Q: What does HSE06 (partly with r2SCAN force constants) + T-matrix and Boltzmann transport give for an iron dopant on a carbon site (FeC) in zincblende SiC (neutral, Fe relaxed off the site, like an interstitial beside a vacancy) (remark: the same calculation in r2SCAN missed its lab check; may not be converged in the phonon mesh; from a small supercell, whose images affect the defect strongly)?
A: The threshold defect concentration (lowering the lattice thermal conductivity at 300 K by 10%) is 2.2e+18 cm⁻³ and the threshold defect concentration (lowering the lattice thermal conductivity at 300 K by 50%) is 3.7e+19 cm⁻³.

Q: What does HSE06 (partly with r2SCAN force constants) + T-matrix and Boltzmann transport give for substitutional sodium (NaC) in diamond (C) (charge +1, 2 unpaired electrons, no free-carrier scattering) (remark: the same calculation in r2SCAN missed its lab check on dopants that give free carriers; leaves out scattering by the defect's spin or reorientation; rough, as its spin state depends on the k-points)?
A: The threshold defect concentration (lowering the lattice thermal conductivity at 300 K by 10%) is 1.5e+18 cm⁻³ and the threshold defect concentration (lowering the lattice thermal conductivity at 300 K by 50%) is 2.1e+19 cm⁻³.

Task: estimate the PBEsol (partly with r2SCAN force constants) + T-matrix and Boltzmann transport result for an interstitial fluorine atom (F_i) in ZnInGaO4 (R3m) (ordered model, charge -1, no free-carrier scattering, averaged over directions) (remark: the same calculation in r2SCAN missed its lab check on dopants that give free carriers; the defect's scattering is probably a little low; the real, disordered material conducts heat much less well).
Answer: threshold defect concentration (lowering the lattice thermal conductivity at 300 K by 10%) 6.1e+19 cm⁻³

Q: What does r2SCAN + T-matrix and Boltzmann transport give for a gallium dopant on an indium site (GaIn) in ZB InAs (neutral) (remark: this method missed its lab check; the host's gap nearly or wholly closes in this functional)?
A: The threshold defect concentration (lowering the lattice thermal conductivity at 300 K by 10%) is 4.6e+19 cm⁻³ and the threshold defect concentration (lowering the lattice thermal conductivity at 300 K by 50%) is 8.3e+20 cm⁻³.

Q: What does r2SCAN + T-matrix and Boltzmann transport give for an antimony dopant on an aluminum site (SbAl) in wurtzite AlN (P63mc) (charge +2, no free-carrier scattering, averaged over directions) (remark: this method missed its lab check on dopants that give free carriers; the defect's scattering is probably a little low)?
A: The threshold defect concentration (lowering the lattice thermal conductivity at 300 K by 10%) is 2.7e+18 cm⁻³ and the threshold defect concentration (lowering the lattice thermal conductivity at 300 K by 50%) is 4.8e+19 cm⁻³.

Task: estimate the PBEsol (partly with r2SCAN force constants) + T-matrix and Boltzmann transport result for a vacancy on O's site in beta-Ga2O3 (C2/m) (threefold (two tetrahedral Ga neighbors) O site, charge +2, no free-carrier scattering, averaged over directions) (remark: the same calculation in r2SCAN missed its lab check on dopants that give free carriers; the defect's scattering is probably a little low; a lower structure may have been missed; this charge state may not be the stable one).
Answer: threshold defect concentration (lowering the lattice thermal conductivity at 300 K by 10%) 2.5e+19 cm⁻³ and threshold defect concentration (lowering the lattice thermal conductivity at 300 K by 50%) 4.5e+20 cm⁻³

Task: estimate the r2SCAN + T-matrix and Boltzmann transport result for an arsenic dopant on an aluminum site (AsAl) in zincblende AlSb (neutral) (remark: this method missed its lab check).
Answer: threshold defect concentration (lowering the lattice thermal conductivity at 300 K by 10%) 2.7e+18 cm⁻³ and threshold defect concentration (lowering the lattice thermal conductivity at 300 K by 50%) 4e+19 cm⁻³

Q: What does PBEsol (partly with r2SCAN force constants) + T-matrix and Boltzmann transport give for an yttrium dopant on a boron site (YB) in cubic BAs (neutral, Y relaxed off the site, like an interstitial beside a vacancy) (remark: the same calculation in r2SCAN missed its lab check; from a small supercell, whose images affect the defect strongly)?
A: The threshold defect concentration (lowering the lattice thermal conductivity at 300 K by 10%) is 3.5e+17 cm⁻³ and the threshold defect concentration (lowering the lattice thermal conductivity at 300 K by 50%) is 3.5e+18 cm⁻³.

Task: estimate the r2SCAN + T-matrix and Boltzmann transport result for a cerium dopant on an aluminum site (CeAl) in α-Al2O3 (R-3c) (charge +1, no free-carrier scattering, averaged over directions) (remark: this method missed its lab check on dopants that give free carriers; the defect's scattering is probably a little low; may not be converged in the phonon mesh).
Answer: threshold defect concentration (lowering the lattice thermal conductivity at 300 K by 10%) 1.3e+19 cm⁻³ and threshold defect concentration (lowering the lattice thermal conductivity at 300 K by 50%) 2.3e+20 cm⁻³

Task: estimate the r2SCAN + T-matrix and Boltzmann transport result for an interstitial silver atom (Ag_i) in c-Si (charge +1, no free-carrier scattering) (remark: this method missed its lab check on dopants that give free carriers).
Answer: threshold defect concentration (lowering the lattice thermal conductivity at 300 K by 10%) 2.2e+18 cm⁻³ and threshold defect concentration (lowering the lattice thermal conductivity at 300 K by 50%) 5.3e+19 cm⁻³

Task: estimate the HSE06 (partly with r2SCAN force constants) + T-matrix and Boltzmann transport result for a germanium dopant on an aluminum site (GeAl) in cubic AlP (charge +1, no free-carrier scattering) (remark: the same calculation in r2SCAN missed its lab check on dopants that give free carriers; the defect's scattering is probably a little low).
Answer: threshold defect concentration (lowering the lattice thermal conductivity at 300 K by 10%) 1.4e+19 cm⁻³ and threshold defect concentration (lowering the lattice thermal conductivity at 300 K by 50%) 1.9e+20 cm⁻³

Task: estimate the r2SCAN + T-matrix and Boltzmann transport result for a vacancy on N's site in wurtzite InN (P63mc) (charge +3, no free-carrier scattering, averaged over directions) (remark: this method missed its lab check on dopants that give free carriers; the defect's scattering is probably a little low; a lower structure may have been missed; this charge state may not be the stable one).
Answer: threshold defect concentration (lowering the lattice thermal conductivity at 300 K by 10%) 2.5e+18 cm⁻³ and threshold defect concentration (lowering the lattice thermal conductivity at 300 K by 50%) 3.9e+19 cm⁻³

Task: estimate the HSE06 (partly with r2SCAN force constants) + T-matrix and Boltzmann transport result for Se on Ge's site in zinc-blende GeSi (F-43m) (ordered model, charge +2, no free-carrier scattering) (remark: the same calculation in r2SCAN missed its lab check on dopants that give free carriers; from a small supercell, whose images affect the defect strongly; the real, disordered material conducts heat much less well).
Answer: threshold defect concentration (lowering the lattice thermal conductivity at 300 K by 10%) 3.1e+19 cm⁻³ and threshold defect concentration (lowering the lattice thermal conductivity at 300 K by 50%) 4e+20 cm⁻³

Q: What does r2SCAN + T-matrix and Boltzmann transport give for an arsenic dopant on a phosphorus site (AsP) in zincblende BP (neutral) (remark: this method missed its lab check)?
A: The threshold defect concentration (lowering the lattice thermal conductivity at 300 K by 10%) is 3e+18 cm⁻³ and the threshold defect concentration (lowering the lattice thermal conductivity at 300 K by 50%) is 6.3e+19 cm⁻³.

Task: estimate the r2SCAN + T-matrix and Boltzmann transport result for an interstitial fluorine atom (F_i) in BN (F-43m) (charge -1, no free-carrier scattering) (remark: this method missed its lab check on dopants that give free carriers; the defect's scattering is probably a little low).
Answer: threshold defect concentration (lowering the lattice thermal conductivity at 300 K by 10%) 4.8e+18 cm⁻³ and threshold defect concentration (lowering the lattice thermal conductivity at 300 K by 50%) 6.5e+19 cm⁻³

Q: What does PBEsol (partly with r2SCAN force constants) + T-matrix and Boltzmann transport give for a fluorine dopant on an oxygen site (FO) in monoclinic HfO2 (P21/c) (threefold O site, charge +1, no free-carrier scattering, averaged over directions) (remark: the same calculation in r2SCAN missed its lab check on dopants that give free carriers; the defect's scattering is probably a little low; the host's anharmonic force constants fit less well than usual)?
A: The threshold defect concentration (lowering the lattice thermal conductivity at 300 K by 10%) is 3e+20 cm⁻³.

Q: What does r2SCAN + T-matrix and Boltzmann transport give for C on In's site in zinc-blende InP (F-43m) (charge +1, no free-carrier scattering) (remark: this method missed its lab check on dopants that give free carriers; the defect's scattering is probably a little low)?
A: The threshold defect concentration (lowering the lattice thermal conductivity at 300 K by 10%) is 3.6e+18 cm⁻³ and the threshold defect concentration (lowering the lattice thermal conductivity at 300 K by 50%) is 5e+19 cm⁻³.

Task: estimate the PBEsol (partly with r2SCAN force constants) + T-matrix and Boltzmann transport result for As on N's site in β-Si3N4 (P63/m) (6h N site, charge +2, As relaxed off the site, like an interstitial beside a vacancy, no free-carrier scattering, averaged over directions) (remark: the same calculation in r2SCAN missed its lab check on dopants that give free carriers; the defect's scattering is probably a little low; this method makes the pure crystal's conductivity far too high; a defect's relative effect may be much too large).
Answer: threshold defect concentration (lowering the lattice thermal conductivity at 300 K by 10%) 1.8e+18 cm⁻³ and threshold defect concentration (lowering the lattice thermal conductivity at 300 K by 50%) 2.9e+19 cm⁻³

Q: What does r2SCAN + T-matrix and Boltzmann transport give for interstitial Mg in bixbyite In2O3 (Ia-3) (charge +2, no free-carrier scattering) (remark: this method missed its lab check on dopants that give free carriers; the defect's scattering is probably a little low)?
A: The threshold defect concentration (lowering the lattice thermal conductivity at 300 K by 10%) is 6.2e+19 cm⁻³.

Q: What does PBEsol (partly with r2SCAN force constants) + T-matrix and Boltzmann transport give for a gallium dopant on a magnesium site (GaMg) in B1 MgO (charge +1, no free-carrier scattering) (remark: the same calculation in r2SCAN missed its lab check on dopants that give free carriers; the defect's scattering is probably a little low)?
A: The threshold defect concentration (lowering the lattice thermal conductivity at 300 K by 10%) is 4.3e+19 cm⁻³ and the threshold defect concentration (lowering the lattice thermal conductivity at 300 K by 50%) is 7.4e+20 cm⁻³.

Q: What does PBEsol (partly with r2SCAN force constants) + T-matrix and Boltzmann transport give for a lithium dopant on a beryllium site (LiBe) in wurtzite BeO (charge -1, no free-carrier scattering, averaged over directions) (remark: the same calculation in r2SCAN missed its lab check on dopants that give free carriers; the defect's scattering is probably a little low)?
A: The threshold defect concentration (lowering the lattice thermal conductivity at 300 K by 10%) is 1.8e+19 cm⁻³ and the threshold defect concentration (lowering the lattice thermal conductivity at 300 K by 50%) is 2.4e+20 cm⁻³.

Task: estimate the PBEsol (partly with r2SCAN force constants) + T-matrix and Boltzmann transport result for Mo on Ge's site in diamond-cubic Ge (Fd-3m) (neutral, 2 unpaired electrons) (remark: the same calculation in r2SCAN missed its lab check; leaves out scattering by the defect's spin or reorientation; from a small supercell, whose images affect the defect strongly; the host's gap nearly or wholly closes in this functional).
Answer: threshold defect concentration (lowering the lattice thermal conductivity at 300 K by 10%) 9.9e+18 cm⁻³ and threshold defect concentration (lowering the lattice thermal conductivity at 300 K by 50%) 2.2e+20 cm⁻³

Task: estimate the HSE06 (partly with r2SCAN force constants) + T-matrix and Boltzmann transport result for a ruthenium dopant on a gallium site (RuGa) in wurtzite GaN (P63mc) (charge +1, no free-carrier scattering, averaged over directions) (remark: the same calculation in r2SCAN missed its lab check on dopants that give free carriers; the defect's scattering is probably a little low; from a small supercell, whose images affect the defect strongly).
Answer: threshold defect concentration (lowering the lattice thermal conductivity at 300 K by 10%) 1.3e+19 cm⁻³ and threshold defect concentration (lowering the lattice thermal conductivity at 300 K by 50%) 2.1e+20 cm⁻³

Q: What does r2SCAN + T-matrix and Boltzmann transport give for an interstitial magnesium atom (Mg_i) in 3C-GaP (charge +2, no free-carrier scattering) (remark: this method missed its lab check on dopants that give free carriers; the defect's scattering is probably a little low)?
A: The threshold defect concentration (lowering the lattice thermal conductivity at 300 K by 10%) is 1e+19 cm⁻³ and the threshold defect concentration (lowering the lattice thermal conductivity at 300 K by 50%) is 1.5e+20 cm⁻³.

Q: What does r2SCAN + T-matrix and Boltzmann transport give for arsenic vacancies in zincblende AlAs (charge +1, no free-carrier scattering) (remark: this method missed its lab check on dopants that give free carriers; the defect's scattering is probably a little low; a lower structure may have been missed; this charge state may not be the stable one; rough, as an atom is too loosely held to be harmonic)?
A: The threshold defect concentration (lowering the lattice thermal conductivity at 300 K by 10%) is 9.6e+17 cm⁻³ and the threshold defect concentration (lowering the lattice thermal conductivity at 300 K by 50%) is 1.6e+19 cm⁻³.

Task: estimate the r2SCAN + T-matrix and Boltzmann transport result for a chromium dopant on a gallium site (CrGa) in zincblende GaAs (charge -1, 4 unpaired electrons, no free-carrier scattering) (remark: this method missed its lab check on dopants that give free carriers; the defect's scattering is probably a little low; leaves out scattering by the defect's spin or reorientation; rough, as its electronic state depends on the k-points; sensitive to a small gap between the defect's levels).
Answer: threshold defect concentration (lowering the lattice thermal conductivity at 300 K by 10%) 1.4e+18 cm⁻³ and threshold defect concentration (lowering the lattice thermal conductivity at 300 K by 50%) 4.3e+19 cm⁻³

Q: What does HSE06 (partly with r2SCAN force constants) + T-matrix and Boltzmann transport give for Sb on Zn's site in wurtzite ZnO (P63mc) (charge +3, no free-carrier scattering, averaged over directions) (remark: the same calculation in r2SCAN missed its lab check on dopants that give free carriers; the defect's scattering is probably a little low; the change in the bonds probably reaches beyond the atoms calculated)?
A: The threshold defect concentration (lowering the lattice thermal conductivity at 300 K by 10%) is 6.4e+18 cm⁻³ and the threshold defect concentration (lowering the lattice thermal conductivity at 300 K by 50%) is 1.1e+20 cm⁻³.